With PBEsol, we obtain for AlGaNAs (space group Pmm2) a lattice constant a of 3.497 Å, a lattice constant b of 3.627 Å, a lattice constant c of 5.050 Å, a density of 4.814 g/cm³, a mean distance to the nearest neighbour of 2.091 Å and a shortest distance from As to its first shell of neighbours of 2.366 Å.
With PBE+D3(BJ), we obtain for Ta3ReS8 (space group P-6m2) (at 1.5 GPa) a lattice constant a of 3.267 Å, a lattice constant c of 23.27 Å, a density of 7.612 g/cm³, a mean distance to the nearest neighbour of 2.438 Å and a mean distance from the Ta site to its 6 nearest neighbours of 2.455 Å.
With PBEsol, we obtain for a two-dimensional crystal of GeSb2Te4 a lattice constant a of 4.181 Å, a mean distance to the nearest neighbour of 2.944 Å and a height between the outermost atoms of 10.91 Å.
With PBEsol, we obtain for RuMo (space group P-6m2) a lattice constant a of 2.740 Å, a lattice constant c of 4.403 Å, a density of 11.43 g/cm³, a mean distance to the nearest neighbour of 2.711 Å, a shortest distance from Mo to its first shell of neighbours of 2.711 Å and a longest distance from Mo to its first shell of neighbours of 2.740 Å.
As measured, Lu3Co11B4 (P6/mmm) has a = 4.982, c = 9.867 Å (Ce3Co11B4 type, 298 K). Calculations on Lu3Co11B4 (space group P6/mmm) with PBE yield a lattice constant a of 4.968 Å and a lattice constant c of 9.720 Å.
Calculations on Mn2SrO4 (space group Pnma) with PBE+U yield a lattice constant a of 9.497 Å, a lattice constant b of 3.227 Å and a lattice constant c of 10.88 Å.
With PBE, we obtain for MoW2Si6 (space group C222) (under biaxial strain of +0.8% in the (001) plane) a lattice constant a of 4.649 Å, a lattice constant b of 8.062 Å, a lattice constant c of 6.599 Å, a density of 8.488 g/cm³, a mean distance to the nearest neighbour of 2.568 Å and a shortest distance from W to its first shell of neighbours of 2.585 Å.
Calculations on Cr2NaF7 (space group C2/c) with PBE+U yield a lattice constant a of 18.82 Å, a lattice constant b of 5.010 Å, a lattice constant c of 5.512 Å and a β of the conventional cell of 94.00 °.